titanium disilicide (Fddd), unsupported (001) film with a thickness of 1.49 nm, made, [1-10] transport at 300 K, thickness of 7 atomic layers, lattice parameters ordered a < b < c by PBEsol on rescaled r2SCAN geometries (remark: not checked against measurements) -> ballistic Landauer conductance per width 6.98 G₀/nm, conductance per unit cross-section in the ballistic limit 0.364 ×10¹⁵ S/m², Sharvin conductance per unit area relative to the bulk value 0.583, conductivity ratio σ/σ_bulk assuming equal, constant relaxation times 0.358
non-crystalline In–Ga–Zn oxide with [In]:[Ga]:[Zn] = 3:2:1, In atom (neighbours O at 2.01, 2.13, 2.19 and 2.22 Å; nearest metal Ga at 2.86 Å; 1.91 Å from the defect) with the most spin in its sphere at an O vacancy (charge +1; the missing O was bonded to 3 In and 1 Ga; nearest metals In at 1.9 Å, In at 2.3 Å, In at 2.5 Å, Ga at 2.8 Å and In at 3.8 Å) by HSE06 on r2SCAN geometries (remark: not checked against measurements; a learned potential made the glass; it may ionize in a larger cell; this method's Ga and In couplings were 30 to 70% too small in two measured radicals; the isotropic part lacks core polarization; this form is never the stable one in HSE06) -> ¹¹⁵In isotropic hyperfine coupling constant 2456 MHz, weakest principal hyperfine coupling to the indium-115 nucleus 2388 MHz, intermediate-magnitude principal value of the ¹¹⁵In hyperfine tensor 2393 MHz, principal value of A(¹¹⁵In) with the largest magnitude 2587 MHz
SiF2I* → SiFI* + F* on the Si-terminated tetragonal WSi2(112) surface by harmonic transition-state theory on rev-vdW-DF2 (remark: this method missed its lab check on barriers) -> base-10 logarithm of the forward reaction rate constant in s⁻¹ at 200 °C 8.5, base-10 logarithm of the forward reaction rate constant in s⁻¹ at 300 °C 9.1, base-10 logarithm of the forward reaction rate constant in s⁻¹ at 400 °C 9.5, log10 of the reverse reaction rate per site in s⁻¹ at unit coverages and 300 °C 6.8
non-crystalline In–Ga–Zn oxide with [In]:[Ga]:[Zn] = 2:3:1, Ga atom (bonded to 4 O; 3.43 Å from the defect) at an O vacancy holding one H (charge +1; as H on metal; the missing O was bonded to 1 In, 2 Ga and 1 Zn; nearest metals Ga at 2.0 Å, Ga at 2.2 Å, Zn at 2.2 Å, In at 2.6 Å and Ga at 2.9 Å) by DFT (r2SCAN) (remark: such values missed their lab check; a learned potential made the glass; includes a lasting rearrangement of the glass; the sign means little, as η is near 1) -> ⁷¹Ga NMR quadrupolar coupling parameter C_Q 12.1 MHz, electric field gradient asymmetry parameter 0.99
gallium antimonide, magnesium-for-gallium substitution, net charge -1 e by DFT (r2SCAN) -> onsite force constant Φ_ii of the magnesium atom along any direction 6.3 eV/Å²
an extra Ru atom in amorphous HfAl2O5, charge 0, mean over cells' lowest sites by DFT (r2SCAN) (remark: a learned potential made the glass) -> Bader charge of Ru 0.24 e, net spin moment 0 μ_B
the reaction CH2C(C)CH2* + O* → CH2C(C)CH* + OH* on Ru(10-15) by rev-vdW-DF2 (remark: not checked against measurements) -> reaction energy at infinite separation of the adsorbed species 0.97 eV
gas-phase DEA channel VO(NH2)2 + e⁻ → VO(NH2)⁻ + NH2 by r2SCAN-D4//ωB97X-D3(BJ) (remark: not checked against measurements) -> minimum energy thermochemically required for the reaction at 0 K 2.93 eV
3R-molybdenum disulfide (R3m), zirconium-for-molybdenum substitution by hybrid DFT (HSE06) (remark: less sure for a partly filled d or f shell) -> transition level ε(−/2−) measured from the VBM 0.54 eV, transition level ε(−/2−) measured down from the CBM 0.79 eV
non-crystalline In–Ga–Zn oxide with [In]:[Ga]:[Zn] = 1:2:1, O atom (bonded to 3 In and 1 Ga; 2.76 Å from the defect) at interstitial H (charge +1; as a hydroxyl; nearest metals Ga at 2.4 Å, Zn at 2.7 Å, In at 2.7 Å, Ga at 2.8 Å and In at 3.0 Å) by LAK on r2SCAN geometries (remark: such values missed their lab check; a learned potential made the glass; the sign means little, as η is near 1) -> oxygen-17 quadrupolar coupling C_Q -3.03 MHz
isolated neutral Mo–Lu diatomic system, lowest-energy state found, with respect to the isolated atoms by scalar-relativistic CCSD(T) (remark: not checked against measurements) -> interaction energy at a separation of 0.9 Å 347.0 eV, interaction energy at a separation of 1 Å 208.0 eV, interaction energy at a separation of 1.1 Å 126.6 eV, interaction energy at a separation of 1.2 Å 77.96 eV, interaction energy at a separation of 1.3 Å 48.20 eV, interaction energy at a separation of 1.4 Å 29.22 eV
polar orthorhombic (Pca21) HfO2 with Gd on 12.5% of the cation sites and compensating vacancies on 3.12% of the O sites, (001) film at 0% biaxial strain, one quasi-random Hf28Gd4O62 cell, single domain, axis 1 the long one and 3 along the polarization as counted from fluorite by r2SCAN+rVV10 (remark: not checked against measurements) -> substrate-clamped piezoelectric constant d33,f in the out-of-plane direction -2.08 pm/V
non-crystalline In–Ga–Zn oxide with [In]:[Ga]:[Zn] = 4:2:3, Zn atom (neighbours O at 1.85, 1.87 and 1.91 Å; nearest metal In at 3.01 Å; 2.28 Å from the defect) at an O vacancy (charge +2; the missing O was bonded to 1 In, 1 Ga and 2 Zn; nearest metals Zn at 2.3 Å, Zn at 2.3 Å, Ga at 2.9 Å, Ga at 3.2 Å and In at 3.7 Å) by LAK ΔSCF on r2SCAN geometries (remark: not checked against measurements; a learned potential made the glass; includes a lasting rearrangement of the glass; without the cell's charged background, about 0.2 eV higher per unit of positive charge) -> Zn 2p core-level shift (CLS) from the mean Zn binding energy in the pristine film 0.66 eV
gaseous ZnEt(NHMe), name: ethyl(methylamido)zinc by ωB97M-V without VV10//ωB97X-D3(BJ) -> μ_tot 0.29 D
Si-terminated bare CoSi2(111) surface (outermost trilayer Si-Co-Si), surface Co atom (bonded to 7 Si, and to Cl of the adsorbate; 0.5 Å below the adsorbate-free surface's top heavy atom) beside reacted InCl3 (split into Cl2In (on Co and Si) and Cl (on Co and Si)), areal coverage of 0.91 per square nanometer by RPBE ΔSCF on r2SCAN+rVV10 geometries (remark: its lab check passed, but had no case like this; other products may be lower) -> Co 2p3/2 core-level shift with respect to the substrate line -0.25 eV
bare bixbyite In2O3(111), reaction Hf(NMe2)4 → Hf(NMe2)3* + NMe2* (dissociative adsorption), A = 1.78 nm² per surface cell by r2SCAN+rVV10 (remark: charge probably enters the slab's conduction band, so it's sensitive to the k-mesh and method) -> ZPE contribution to the overall reaction energy, from the separated reactants to the product -0.02 eV
conversion of adsorbed WHOF3 and adsorbed hydrogen into adsorbed WOF3 and adsorbed H2 on W(110) by r2SCAN+rVV10//rev-vdW-DF2 (remark: this method puts whole depositions too far uphill) -> reaction energy at infinite separation of the adsorbed species 0.19 eV
gas-phase ion-pair formation e⁻ + TeH(OSiMe3) → Te(OSiMe3)⁺ + H⁻ + e⁻ by CCSD(T)//ωB97X-D3(BJ) (remark: not checked against measurements) -> minimum energy thermochemically required for the reaction at 0 K 9.79 eV
shorted parallel-plate capacitor made of (0001)-oriented WZ AlN and (001)-oriented, cobalt-terminated CoSi2 electrodes, 8 cation planes thick, fluorite-type CoSi2 strained to fit the film, abrupt single-domain model, planes counted from the interface that the polarization points away from by r2SCAN+rVV10 (remark: not checked against measurements; an electrode reconstructed) -> mean QTAIM charge of the cations in cation plane 7 2.40 e, mean QTAIM charge of the cations in cation plane 8 2.28 e
single Co adatom on the Co/Mo(110) surface alloy with 25% Co in the top layer by DFT (PBEsol) (remark: the added element's arrangement is assumed) -> minimum adatom–Mo distance at the TS of the lowest-barrier hop 2.23 angstrom, perpendicular height at the transition state for the most favourable hop, referenced to the clean surface's highest atom 1.72 angstrom, QTAIM (Bader) charge at the saddle point of the lowest-barrier hop -0.29 e, absolute value of the Hirshfeld-projected spin moment on the adatom, easiest-hop TS 0.92 μ_B
reaction H2O + InCl2(NH2)(H2O) → NH3 + InCl2(OH)(H2O) in aqueous solution, in pure water, 1 M undissociated molecules, continuum solvation only by PBE0-D3(BJ)/SMD//B3LYP-D4 (remark: checked against only a few measurements) -> reaction Gibbs energy Δ_rG at 25 °C 46.8 kJ/mol
dissociative electron capture by gaseous GeBr3I to give GeBr2I⁻ and atomic bromine by r2SCAN-D4//ωB97X-D3(BJ) (remark: not checked against measurements) -> minimum energy thermochemically required for the reaction at 0 K -0.75 eV
amorphous gallium-zinc oxide (1:1 Ga:Zn), O atom (bonded to 3 Ga; 2.33 Å from the defect) at interstitial H (charge +1; as a hydroxyl; nearest metals Ga at 2.4 Å, Ga at 2.4 Å, Ga at 2.9 Å, Ga at 3.1 Å and Ga at 3.7 Å) by DFT (r2SCAN) (remark: such values missed their lab check; a learned potential made the glass) -> oxygen-17 quadrupolar coupling C_Q 4.96 MHz, electric field gradient asymmetry parameter 0.47
Σ3 (55-1)//(117) asymmetric [1-10] tilt boundary of a rock-salt TiN bicrystal by DFT (PBEsol) (remark: not checked against measurements; a lower structure may exist) -> γ_GB 2.086 J/m2
underdense amorphous InGaZnO4 of density 4.75 g/cm³, O atom (bonded to 3 In and 1 Ga; 2.74 Å from the defect) at an O vacancy holding two H (charge +2; as one H on metal and a hydroxyl; the missing O was bonded to 2 In, 1 Ga and 1 Zn; nearest metals Ga at 1.9 Å, In at 2.2 Å, In at 2.6 Å, Zn at 2.6 Å and Zn at 3.5 Å) by HSE06 on r2SCAN geometries (remark: such values missed their lab check; a learned potential made the glass) -> oxygen-17 quadrupolar coupling C_Q 2.82 MHz
a-HfO2 with OH coverage of 6.7 nm⁻², N atom (in C8H25N4Sn; bonded to H, 2 C and Sn; donating an H bond to O) of reacted Sn(NMe2)4 (turned into C8H25N4Sn (with H from the slab, on Hf and O)), areal coverage of 0.84 per square nanometer by r2SCAN ΔSCF on r2SCAN+rVV10 geometries (remark: not checked against measurements; one small patch, and a learned potential made the glass; other products may be lower) -> N 1s core-level shift (CLS) referenced to N with 2 C and one Sn as bonded neighbors in the isolated Sn(NMe2)4 molecule 1.06 eV, initial-state contribution to the N 1s core-level shift relative to N bonded to 2 C and Sn in gas-phase Sn(NMe2)4 1.64 eV, final-state (screening) part of the N 1s shift (relative to N bonded to 2 C and Sn in gaseous Sn(NMe2)4) -0.58 eV
single antimony atom substituted into the copper lattice 1.8 Å beneath the (100) face by rev-vdW-DF2 (remark: metastable, as a structure with a displaced host atom lies lower) -> Sb height above the topmost atoms of the clean surface -1.62 angstrom, Sb offset from the lattice site 0.13 angstrom, shortest Sb–Cu distance 2.62 angstrom, Bader charge on Sb 0.20 e, greatest distance moved by a host atom 0.24 angstrom
the gas-phase dissociative ionization e⁻ + MoOClBr → MoOCl + Br⁺ + 2 e⁻ by ωB97M-V//ωB97X-D3(BJ) (remark: not checked against measurements) -> minimum energy thermochemically required for the reaction at 0 K 15.42 eV
non-crystalline In–Ga–Zn oxide with [In]:[Ga]:[Zn] = 4:1:1, In atom (neighbours O at 2.06, 2.08, 2.09, 2.23 and 2.24 Å; nearest metal Zn at 3.21 Å; 2.33 Å from the defect) at an O vacancy (charge +2; the missing O was bonded to 2 In, 1 Ga and 1 Zn; nearest metals Ga at 2.3 Å, In at 2.3 Å, In at 2.5 Å, Zn at 2.7 Å and In at 3.6 Å) by DFT (r2SCAN) (remark: not checked against measurements; a learned potential made the glass; includes a lasting rearrangement of the glass; without the cell's charged background, about 0.2 eV higher per unit of positive charge; with the core hole its sign may differ) -> In 1s XPS binding energy shift (initial-state approximation) referenced to the mean of all In sites in the defect-free film 0.14 eV, defect-induced initial-state shift in the In 1s binding energy of the same atom 0.55 eV
Σ35 (513)[11-2] symmetric tilt grain boundary in CsCl-type IrAl by RPBE (remark: not checked against measurements) -> γ_GB 1.357 J/m2
gas-phase ion-pair formation e⁻ + PH2(SMe) → PH(SMe)⁺ + H⁻ + e⁻ by PBE0-D3(BJ)//ωB97X-D3(BJ) (remark: not checked against measurements) -> minimum energy thermochemically required for the reaction at 0 K 10.13 eV
Ru interstitial in a-W39Si23N38, geometry-optimized from the largest cavities, site average by DFT (r2SCAN) (remark: this method missed its lab check; a learned potential made the glass; the electronic state varies in some hops; the glass settled further at some sites; single hops understate the barrier to diffusion) -> migration barrier of the lowest-energy single hop, relative to its starting site 1.84 eV, solution energy at the saddle point of the lowest-barrier hop, relative to bulk Ru 2.18 eV